Calculated properties

Within PBEsol, tetragonal Al2NbNi9 in P4/mmm (+0.75% uniaxial strain along [100]) is found to have a lattice constant c of 10.52 Å, a density of 8.318 g/cm³, a mean distance to the nearest neighbour of 2.486 Å, a shortest distance from Nb to its first shell of neighbours of 2.531 Å, a longest distance from Nb to its first shell of neighbours of 2.544 Å and a mean transverse strain of -0.265 %.

Within PBEsol, BaHgAs in P63/mmc (remark: doubtful) is found to have a lattice constant c of 8.393 Å.

rhombohedral MoRu11 in R32 (-0.5% uniaxial strain along [1-100]) was studied in PBE, where its lattice constant c equals 25.88 Å, its density equals 12.05 g/cm³, its mean distance to the nearest neighbour equals 2.652 Å, its shortest distance from Ru to its first shell of neighbours equals 2.643 Å, its longest distance from Ru to its first shell of neighbours equals 2.734 Å and its mean transverse strain equals 0.118 %.

tetragonal magnesium oxide (MgO) in P4/mmm was studied in rVV10 (remark: doubtful), where its lattice constant c equals 3.966 Å.

Within PBE, tetragonal BrFRb2 in P4/mbm (-0.5% uniaxial strain along [100]) is found to have a lattice constant c of 3.938 Å, a density of 3.475 g/cm³, a mean distance to the nearest neighbour of 2.963 Å, a shortest distance from F to its first shell of neighbours of 2.752 Å, a longest distance from F to its first shell of neighbours of 2.752 Å and a mean transverse strain of 0.068 %.

Within PBEsol, tetragonal LaNbO8Si2 in I-4m2 (+2.4% biaxial strain in the (100) plane) is found to have a lattice constant c of 6.130 Å, a density of 4.715 g/cm³, a mean distance to the nearest neighbour of 1.752 Å, a shortest distance from Si to its first shell of neighbours of 1.650 Å, a longest distance from Si to its first shell of neighbours of 1.681 Å and a strain normal to the (100) plane of -1.216 %.